## strained Si(001)-2x1:H (+1.5% in-plane, negative for compression), reaction H* + H* → H2(g) (recombinative desorption) at the two atoms of one dimer (Si-H and Si-H), 2.44 nm² simulation cell
transition-state theory on r2SCAN+rVV10 results
remark: this method missed its lab check on barriers
log10 of the rate constant of crossing the barrier in s⁻¹ (400 °C): -6.2
log10 of the rate constant of crossing the barrier in s⁻¹ (600 °C): -1.7
log10 of the rate constant of crossing the barrier in s⁻¹ (800 °C): 1.2
log10 of the rate constant of crossing the barrier in s⁻¹ (1000 °C): 3.1

## Si(001)-(2×1) with first-layer atoms of Ge and all other surface sites capped by H, reaction SiH2* → Si* + H2(g) (elimination from an adsorbed fragment; the group's H leaves with one of its own H atoms) bridging the two atoms of one dimer (Ge and Ge), 2.36 nm² simulation cell
transition-state theory on rev-vdW-DF2//r2SCAN+rVV10 results
remark: not checked against measurements; a higher saddle may lie on the way
log10 of the rate constant of crossing the barrier in s⁻¹ (400 °C): 0.9
log10 of the rate constant of crossing the barrier in s⁻¹ (600 °C): 3.6
log10 of the rate constant of crossing the barrier in s⁻¹ (800 °C): 5.4
log10 of the rate constant of crossing the barrier in s⁻¹ (1000 °C): 6.6

## amorphous SiO₂ with an areal OH density of 4.1 groups/nm², reaction O-H* + O-WF5* → (O)2WF4* + HF (later ligand exchange; following O-H* + WF6 → O-WF5* + HF; the grafted W is bonded to one O of the surface), 1.45 nm² simulation cell
transition-state theory on ωB97M-V//r2SCAN+rVV10 results
remark: r2SCAN+rVV10 missed its lab check on barriers; one patch of a glass that a learned potential made
log10 of the rate constant of crossing the barrier in s⁻¹ (100 °C): -1.8
log10 of the rate constant of crossing the barrier in s⁻¹ (200 °C): 0.8
log10 of the rate constant of crossing the barrier in s⁻¹ (300 °C): 2.5
log10 of the rate constant of crossing the barrier in s⁻¹ (400 °C): 3.6

## otherwise H-passivated 4H-SiC(0001) surface with bilayer-high steps, reaction SiH2Cl* + H* → SiH2* + HCl(g) (elimination from an adsorbed fragment; the group's Cl leaves with the other site's H) at an atom of a step's edge and the lower terrace's nearest (C-SiH2Cl and Si-H), 2.62 nm² simulation cell
transition-state theory on RPBE//r2SCAN+rVV10 results
remark: not checked against measurements; the reference surface relaxed to a lower form
log10 of the rate constant of crossing the barrier in s⁻¹ (1100 °C): 5.5
log10 of the rate constant of crossing the barrier in s⁻¹ (1350 °C): 6.8
log10 of the rate constant of crossing the barrier in s⁻¹ (1600 °C): 7.7

## Si₀.₇₅Ge₀.₂₅(001)-(2×1) at the Si in-plane lattice parameter (ε = −1.0%), otherwise clean, reaction Cl* + H* → HCl(g) (recombinative desorption) at neighbouring atoms of two dimers in one row (Ge-Cl and Ge-H), 2.36 nm² simulation cell
transition-state theory on r2SCAN+rVV10 results
remark: this method missed its lab check on barriers; one random arrangement of the alloy; the products lie above the transition state; the saddle may be that of another motion
log10 of the rate constant of crossing the barrier in s⁻¹ (400 °C): 3.7
log10 of the rate constant of crossing the barrier in s⁻¹ (600 °C): 6.2
log10 of the rate constant of crossing the barrier in s⁻¹ (800 °C): 7.7
log10 of the rate constant of crossing the barrier in s⁻¹ (1000 °C): 8.8

## otherwise clean germanium(001)-2×1, strained by −1.5% in-plane, reaction SiH2* → SiH* + H* (decomposition of an adsorbed fragment; the group's H moves to a surface Ge atom that is bonded to its site) bridging neighbouring atoms of two dimers in one row (Ge and Ge), 2.48 nm² simulation cell
transition-state theory on rev-vdW-DF2//r2SCAN+rVV10 results
remark: r2SCAN+rVV10 missed its lab check on barriers
log10 of the rate constant of crossing the barrier in s⁻¹ (300 °C): 4.1
log10 of the rate constant of crossing the barrier in s⁻¹ (400 °C): 5.5
log10 of the rate constant of crossing the barrier in s⁻¹ (500 °C): 6.5

## uncovered AlN(101̄0) surface, reaction Hf(NMe2)4 → Hf(NMe2)3* + NMe2* (dissociative adsorption), 0.93 nm² simulation cell
transition-state theory on r2SCAN+rVV10 results
remark: this method missed its lab check on barriers; a barrierless path may exist; a higher saddle may lie on the way; a lower path may exist; crowded by its periodic images; the saddle covers only a later part of the step
log10 of the rate constant of crossing the barrier in s⁻¹ (from the start of the path, 100 °C): 9.3
log10 of the rate constant of crossing the barrier in s⁻¹ (from the start of the path, 200 °C): 10.1
log10 of the rate constant of crossing the barrier in s⁻¹ (from the start of the path, 300 °C): 10.6
log10 of the rate constant of crossing the barrier in s⁻¹ (from the start of the path, 400 °C): 11.0

## β-Si₃N₄(0001) terminated with 6.0 NH₂ and 6.0 NH groups per nm², reaction N-H* + SiMe3(NHSiMe3) → N-SiMe3* + SiMe3(NH2) (first ligand exchange), 1.50 nm² simulation cell
transition-state theory on rev-vdW-DF2//r2SCAN+rVV10 results
remark: r2SCAN+rVV10 missed its lab check on barriers
log10 of the rate constant of crossing the barrier in s⁻¹ (from the adsorbed state, 100 °C): -15.9
log10 of the rate constant of crossing the barrier in s⁻¹ (from the adsorbed state, 200 °C): -10.1
log10 of the rate constant of crossing the barrier in s⁻¹ (from the adsorbed state, 300 °C): -6.4
log10 of the rate constant of crossing the barrier in s⁻¹ (from the adsorbed state, 400 °C): -3.8